First-principles data

HSE06 hybrid DFT gives a neutral Sb vacancy defect (site 1 of 2) in ordered InAs$_{0.4}$Sb$_{0.6}$ in C2/m (30-site supercell) a density of states within about 0.4 eV of the Fermi level of 0.370 states/eV per atom.

r2SCAN+rVV10 predicts that a neutral Se vacancy defect (next to 3 Cr and 1 Cu) in CuCr$_5$Se$_8$ in I$\bar{4}$m2 (28-site supercell) has a density of states within about 0.4 eV of the Fermi level of 0.274 states/eV per atom, a spin polarisation near the Fermi level of 95.58 %, a net spin moment of the cell of 32 μB and a largest spin moment on one atom of 3.479 μB.

r2SCAN meta-GGA gives Au on the Al site (next to 6 Al and 8 Ru) in Ru$_2$Al$_3$ in I4/mmm (1/15 substitution) a density of states within about 0.4 eV of the Fermi level of 0.265 states/eV per atom.

HISS predicts that HfTi4C2N3 in R3m has a density of states within about 0.4 eV of the Fermi level of 0.258 states/eV per atom.

r2SCAN meta-GGA predicts that LaCu$_3$ in P6$_3$/mmc has a density of states within about 0.4 eV of the Fermi level of 0.568 states/eV per atom.

r2SCAN meta-GGA gives neutral antisite Na on the Mo sublattice in NaMoCl$_6$ in R$\bar{3}$ (32-site supercell) a density of states within about 0.4 eV of the Fermi level of 0.503 states/eV per atom, a spin polarisation near the Fermi level of -56.28 %, a net spin moment of the cell of 1.002 μB and a largest spin moment on one atom of 0.290 μB.

DFT (PBEsol) gives As on the O site (6-fold site) in T′-phase La$_2$CuO$_4$ (1/20 substitution) a density of states within about 0.4 eV of the Fermi level of 0.188 states/eV per atom.

r2SCAN meta-GGA predicts that Co$_7$Ge$_4$ in P$\bar{6}$m2 has a density of states within about 0.4 eV of the Fermi level of 0.896 states/eV per atom, a spin polarisation near the Fermi level of -46.86 % and a largest spin moment on one atom of 1.616 μB.

DFT-LDA gives Pb on the Al site in Rh$_3$Al in I4/mmm (1/8 substitution) a density of states within about 0.4 eV of the Fermi level of 0.919 states/eV per atom.

DFT (PBEsol) predicts that Ga on the As site in Hf$_4$Bi$_2$SbAs in P$\bar{3}$m1 (1/4 substitution) has a density of states within about 0.4 eV of the Fermi level of 0.392 states/eV per atom.

r2SCAN meta-GGA gives Fe on the Mn site in Mn$_4$Al$_{13}$Si$_4$ in I$\bar{4}$m2 (1/8 substitution) (remark: doubtful) a density of states within about 0.4 eV of the Fermi level of 0.368 states/eV per atom and a spin polarisation near the Fermi level of 10.11 %.

rVV10 gives P on the Se site (site 1 of 4) in HfPt$_4$S$_2$Se$_8$ in P$\bar{3}$m1 (12.5% P-doped) a density of states within about 0.4 eV of the Fermi level of 0.299 states/eV per atom.

HISS predicts that YB6 in Pm-3m has a density of states within about 0.4 eV of the Fermi level of 0.107 states/eV per atom.

MS-B86bl predicts that P on the N site in Ta$_3$Ga$_2$N in P4$_1$32 (25% P-doped) (remark: doubtful: the average over energy may be far from the value at the Fermi level itself, and can even change the other way) has a density of states within about 0.4 eV of the Fermi level of 0.423 states/eV per atom.

DFT (PBEsol) gives KVF$_2$Cl$_2$ in P4/mmm a density of states within about 0.4 eV of the Fermi level of 0.420 states/eV per atom, a spin polarisation near the Fermi level of 99.99 % and a largest spin moment on one atom of 1.473 μB.

DFT (PBEsol) gives As on the Si site in Pd$_2$Si in Fm$\bar{3}$m (1/8 substitution) a density of states within about 0.4 eV of the Fermi level of 0.490 states/eV per atom.